Relaxed structures from a DFT study of one impact of a neutral 50 eV Ar atom on α-cristobalite SiO2(101) with 4.9 single silanols per nm², after adding 4.9 HCl per nm²; incident along the normal, aimed at a point 0.1 Å from the highest Si atom, on a line that passes 1.42 Å from Cl 2.3 Å above the top and 0.07 Å from H 0.8 Å above the top

They can include metastable forms, forms that only their symmetry keeps from distorting, and reference structures, such as a clean host or a free molecule. Many lattices were held, and may come from another functional. Learned potentials proposed many of the starting structures, and made any amorphous part.

A slab after an impact (1 Ar, 6 Cl, 22 H, 64 O and 32 Si atoms), relaxed in r2SCAN with the first 40 atoms held:
125
Lattice="-2.0524 12.6918 0 -12.8567 0 0 0 0 24.4" pbc="T T F"
H -5.777 2.814 2
H -9.504 5.987 2
H -13.231 9.16 2
H -4.102 12.333 2
H -11.127 0.184 2.474
H -1.997 3.357 2.474
H -5.725 6.53 2.474
H -9.452 9.703 2.474
O -6.996 1.102 3.332
O -10.724 4.275 3.332
O -1.594 7.448 3.332
O -5.321 10.621 3.332
Si -6.268 2.542 3.355
Si -9.995 5.715 3.355
Si -13.722 8.888 3.355
Si -4.593 12.061 3.355
Si -10.603 0.295 3.843
O -3.59 0.518 3.773
Si -1.473 3.467 3.843
O -7.317 3.691 3.773
Si -5.201 6.64 3.843
O -11.045 6.864 3.773
Si -8.928 9.813 3.843
O -1.915 10.037 3.773
O -12.857 2.816 3.898
O -3.727 5.989 3.898
O -7.455 9.162 3.898
O -11.182 12.335 3.898
Si -7.625 0.017 4.345
O -10.474 1.84 4.29
Si -11.352 3.19 4.345
O -1.344 5.013 4.29
Si -2.223 6.363 4.345
O -5.071 8.186 4.29
Si -5.95 9.536 4.345
O -8.799 11.358 4.29
O -5.051 2.577 4.414
O -8.778 5.75 4.414
O -12.506 8.923 4.414
O -3.376 12.096 4.414
Si -2.07 11.254 4.843
Si -3.787 1.672 4.868
O -2.452 2.618 4.886
Si -7.467 4.894 4.87
O -6.182 5.875 4.874
Si -11.194 8.072 4.856
O -9.906 9.047 4.872
O -13.632 12.217 4.867
O -7.706 0.714 5.789
O -11.291 3.944 5.764
O -5.861 10.138 5.849
O -2.27 6.89 5.909
O -4.227 0.728 6.144
O -7.533 4.347 6.408
O -11.298 7.557 6.392
O -2.187 10.751 6.376
Si -11.636 3.775 7.315
Si -7.832 0.589 7.379
Si -6.167 10.047 7.425
O -12.269 2.305 7.517
O -4.22 2.77 7.512
Si -2.502 6.925 7.519
Si -4.804 1.195 7.58
O -12.669 4.923 7.774
O -6.794 8.588 7.755
O -7.22 11.26 7.758
Si -14.654 11.393 7.818
O -10.391 11.786 7.767
O -6.367 1.006 7.938
Si -7.235 4.865 7.932
Si -10.932 8.149 7.871
O -13.074 11.744 7.936
O -8.948 1.611 7.954
O -3.471 8.144 7.951
O -0.6 0.055 8.103
O -3.153 5.556 8.116
O -8.003 6.267 8.124
O -9.38 8.475 8.109
O -11.747 9.524 8.115
O -10.277 3.904 8.172
O -5.682 5.013 8.317
O -13.958 7.109 8.329
O -4.85 10.278 8.344
Si -11.688 11.093 8.469
Si -0.317 1.555 8.618
Si -7.968 7.82 8.561
H -7.47 11.331 8.695
O -1.7 2.388 8.79
Si -12.766 6.144 8.837
Si -3.304 2.457 8.852
Si -9.18 2.93 8.858
O -11.402 7.005 8.929
Si -3.601 9.43 8.946
O -2.226 10.295 8.915
O -3.93 0.933 8.97
O -7.818 3.769 8.981
Si -4.307 5.053 9.143
O -3.759 3.666 9.829
O -12.306 1.599 10.006
O -7.711 8.007 10.145
H -10.575 2.062 10.343
O -9.709 2.552 10.368
O -12.942 5.561 10.363
O -3.746 9.128 10.53
Cl -11.542 11.368 10.472
H -0.87 5.032 10.576
H -12.735 1.234 10.819
Cl -4.565 6.237 10.759
H -8.165 7.417 10.824
H -4.612 8.999 11.06
H -10.307 3.98 11.293
H -11.449 5.125 11.298
H -6.6 8.663 11.374
H -2.718 9.682 11.569
O -10.697 4.733 11.814
H -8.719 1.787 11.974
O -5.876 8.973 11.971
H -9.837 5.52 12.083
Cl -1.058 0.586 12.515
Cl -8.673 6.477 12.485
Cl -1.887 10.134 12.54
H -2.644 12.035 12.532
H -5.898 8.368 12.73
Cl -8.252 1.369 13.1
Ar -2.61 1.365 17.827
